Compound	Space group	Case	experiment	Method	Result
Mg3F2Br4	I4/mmm, No. 139	biaxial ε∥ = -1.2%, (001) plane	-	RPBE	CBM effective mass 0.39 m_0
ZrZn3	Pm-3m	on the lattice of ZrHg3	-	DFT-PBEsol	compression modulus 24 GPa
Ba3Ru2O7	I4/mmm, No. 139	uniaxial [001] strain of -2%	-	DFT-PBEsol	atomic volume 13.9 A^3/atom
CsCoAlF6	Imma, No. 74	-	-	PBE+U	theoretical k-mesh bandgap (can be wider than the actual bandgap, values under 0.1 eV given as 0) 3.34 eV
ordered CdSe0.5Te0.5	P-4m2, No. 115	-	-	DFT-PBEsol	theoretical Eg 0.28 eV
ZrTi3NbN5	I4mm, No. 107	-	-	LAK	theoretical Eg 0.00 eV
GaAlBi2	P-4m2	-	-	DFT-PBEsol	atomic volume 32.4 A^3/atom
magnesium monoxide	Fm-3m, No. 225	-	static permittivity 9.83 (rocksalt, 300 K)	DFT-PBEsol	low-frequency dielectric constant 10.4